First-principles data

| compound | symmetry | theory | remark | result | measured |
|---|---|---|---|---|---|
| monoclinic Tl4ThTe4 | C2/m, #12 | r2SCAN+rVV10 | - | dNN(Th–Te) 3.10 Å; dNN(Tl–Te) 3.18 Å | - |
| triclinic C6H8N2O6 | P-1, #2 | r2SCAN+rVV10 shifted to the HSE06 gap | - | refractive index at 589 nm at 26° to the c axis 1.44; index of refraction at 589 nm for light polarized almost perpendicular to the ac-plane 1.82; refractive index at 589 nm in a direction 31° from the a axis 1.83 | - |
| Na2Hg(CO3)2 | R-3 | DFT (r2SCAN) | - | bulk/shear modulus ratio 4.14; longitudinal elastic wave velocity (vl) 4.24 km/s; shear wave velocity 1.81 km/s; mean sound velocity vm 2.05 km/s; T_Debye 268 K; glass limit of κ_lat 0.84 W/m·K | - |
| triclinic C4H32Ca3O26P2 | P-1, #2 | r2SCAN + spin-orbit coupling | - | spin splitting ΔEVB 0.00 meV; valence-band linear Rashba/Dresselhaus spin-splitting coefficient 0.00 eV Å; CB spin splitting 0.00 meV; CB spin-splitting coefficient α 0.00 eV Å | - |
| hexagonal Sr2PdSi3 | P6/mmm, #191 | DFT (r2SCAN) | metallic, and in good metals electrons carry most of the heat | bulk/shear modulus ratio 1.55; longitudinal elastic wave velocity (vl) 5.41 km/s; shear wave velocity 3.19 km/s; mean sound velocity vm 3.53 km/s; T_Debye 370 K; glass limit of κ_lat 0.81 W/m·K | - |
| rhombohedral Na2LiPuBr6 | R3, #146 | r2SCAN+U | - | average Bader volume per Na atom 9.9 Å³; average Bader volume per Li atom 4.2 Å³; average Bader volume per Pu atom 21.5 Å³; average Bader volume per Br atom 42.0 Å³ | - |
| IrN2 | P21/c | DFT (r2SCAN) | - | first-order pressure coefficient of the electronic gap 6.8 meV/GPa; calculated slope of Eg versus the natural logarithm of volume -2.49 eV; calculated direct band gap deformation potential ∂Eg,dir/∂ln V -1.77 eV; bulk modulus (K) 365 GPa | bulk modulus = 428 GPa |
| CuMnCl5 | C2/c | r2SCAN+U+rVV10 | - | absolute value of eQV_zz/h at the manganese nucleus 34.5 MHz; highest NQR transition frequency for Mn 10.3 MHz | - |
| rhombohedral C15H24CrN3 | R3, #146 | r2SCAN+rVV10 | - | effective mass of electrons 21.00 m_e | - |
| monoclinic La4BiSb2N2 | C2/m, #12 | r2SCAN+rVV10 | - | imaginary part of the interband dielectric function at 3 eV 11; imaginary part of the interband dielectric function at 5 eV 8.2 | - |
| tetragonal AgZn2AlO4 | I-42m, #121 | DFT (r2SCAN) | - | first-order pressure coefficient of the electronic gap 10.3 meV/GPa; calculated slope of Eg versus the natural logarithm of volume -1.41 eV; calculated direct band gap deformation potential ∂Eg,dir/∂ln V -2.28 eV; bulk modulus (K) 137 GPa | - |
| tetragonal HfMn4P2 | P4_2/mnm, #136 | DFT (r2SCAN) | - | average QTAIM charge of Hf 1.70 e; average QTAIM charge of Mn 0.29 e; average QTAIM charge of P -1.44 e | - |